First-principles data

Q: What does PBEsol+D3(BJ) give for Bi2SbAsSe3Te3 in Pm, monoclinic (remark: doubtful: it includes the strain energy of another functional's geometry)?
A: The energy of mixing ΔE_mix (reference states: Bi2Sb2Se3Te3 and Bi2As2Se3Te3, both in space group Pm) is -7.036 meV atom⁻¹.